DFT results

When Ba<sub>3</sub>SiO (Imma, no. 74) is calculated with DFT (PBEsol), the volume is 29.5 Å³/atom.

We ran DFT-LDA on Pb<sub>4</sub>ZnS<sub>2</sub>Te<sub>3</sub> (R3m, no. 160) and found that its volume is 34.5 Å³/atom.

Experimentally, Mg2C3 (Pnnm) has a formation enthalpy of 79.5 kJ/mol (298 K). We ran rev-vdW-DF2 on α-magnesium sesquicarbide and found that its formation energy per atom is 0.26 eV/atom.

We ran DFT (PBEsol) on LaBr2I (Cmcm) and found that its formation energy per atom is -2.04 eV/atom.

We ran r2SCAN meta-GGA on Ta<sub>3</sub>Tl (P4/mmm, no. 123) and found that its density of states N(E) averaged over approximately E<sub>F</sub> ± 0.2 eV is 0.493 states/eV per atom and its ⟨v<sub>F</sub>⟩ is 4.194 10⁵ m/s.

When Mo<sub>2</sub>CGe (R3m, no. 160) is calculated with DFT-LDA, the density of states N(E) averaged over approximately E<sub>F</sub> ± 0.2 eV is 0.591 states/eV per atom and the ⟨v<sub>F</sub>⟩ is 4.424 10⁵ m/s.

We ran DFT (PBEsol) on Be2ZnCdSe4 (Pc) and found that its frequency of the highest optical mode at Γ in the computed cell is 512.8 cm^-1, its mixing energy relative to BeZnSe<sub>2</sub> and BeCdSe<sub>2</sub> in the Pna21 structure is 5.302 meV/atom and its reciprocal of the direction-averaged inverse hole effective mass is 0.387 m_e.

When Cs<sub>2</sub>KLa<sub>3</sub>TeSe<sub>5</sub> (Cm, no. 8) is calculated with DFT (PBEsol), the static relative permittivity is 13.6.

When Be<sub>2</sub>Cd<sub>2</sub>ZnHgS<sub>6</sub> (Cm, no. 8) (+0.75% shear strain between [100] and [010]) is calculated with HSE06 hybrid DFT, the calculated smallest valence-to-conduction band gap at the same k-point is 2.354 eV.

When Ga2SeTeS (No. 9) is calculated with r2SCAN meta-GGA, the formation energy per atom is -0.62 eV/atom.

We ran r2SCAN meta-GGA on TlGeI<sub>3</sub> (R-3, no. 148) and found that its reciprocal of the direction-averaged inverse hole effective mass is 0.709 m_e, its second-order elastic constant C<sub>11</sub> is 9.18 GPa, its second-order elastic constant C<sub>12</sub> is 7.52 GPa, its second-order elastic constant C<sub>13</sub> is 5.86 GPa and its second-order elastic constant C<sub>33</sub> is 10.35 GPa.

We ran OFR2 on Ti<sub>3</sub>Mo<sub>2</sub>Al (P4/mmm, no. 123) and found that its calculated band gap E<sub>g</sub> is 0.00 eV.

When SrTa<sub>2</sub>S<sub>5</sub>O (Cm, no. 8) is calculated with r2SCAN meta-GGA, the frequency of the highest optical mode at Γ in the computed cell is 554.3 cm^-1.

When InAlSb2 (P-4m2) is calculated with PET-MAD-S 1.6+D3(BJ) (machine-learned potential), the volume is 31.6 Å³/atom.

When MgZrIrCu (F-43m, no. 216) is calculated with DFT (PBEsol), the lowest zone-center optical phonon frequency (negative if imaginary) is 109.6 cm^-1.

When FeRh<sub>2</sub>In (P4/mmm, no. 123) (at 3 GPa) is calculated with PBEsol+DMFT, the largest long-lived d-shell local moment in the paramagnetic state is 2.995 μ_B and the highest instantaneous on-site magnetic moment of the d electrons is 3.122 μ_B.